Computed values

With PBEsol, we obtain for the (100) face of Nb-W-Mo compound NbWMo3 in I4mm, no. 107 (slab thickness = 9.5 Å) a surface energy σ of 3.72 J m-2. Calculations on the (100) face of Lu-Pb compound LuPb2 in I4/mmm, no. 139 (slab thickness = 5.8 Å) with HSE06 (remark: doubtful: it includes the strain energy of another functional's geometry) yield a surface energy σ of 0.72 J m-2. Calculations on the (010) surface of Zr2Ta3Si4 in P21/c (6.8 Å film) with HSE06 (remark: doubtful: it includes the strain energy of another functional's geometry) yield a surface energy σ of 2.76 J m-2. Calculations on the (110) face of Ir-Cu-Al compound Ir3CuAl4 in P4/mmm, no. 123 (slab thickness = 10.5 Å) with MACE-MPA-0 (machine-learned potential) yield a surface energy σ of 1.61 J m-2.